| formula | case | theory | remark | Rh 3d5/2 core-level binding energy (CLBE, Fermi-level reference, aligned to one measured peak) [eV] | binding energy offset of the rhodium 3d5/2 photoemission peak from the substrate's own peak [eV] | Rh 3d5/2 initial-state shift vs. the substrate line [eV] | ΔBE_final(Rh 3d5/2) vs. substrate peak [eV] |
|---|---|---|---|---|---|---|---|
| bare Rh(111) surface | surface Rh atom (bonded to 9 Rh, and to C and Ru of the adsorbate; 0.2 Å above the adsorbate-free surface's top heavy atom) beside intact adsorbed Ru(EtCp)2, areal coverage of 1.01 per square nanometer | r2SCAN ΔSCF on r2SCAN+rVV10 geometries | its lab check passed, but had no case like this; partly dissociated, with a bond stretched by over 18% | 307.19 | -0.03 | -0.22 | 0.19 |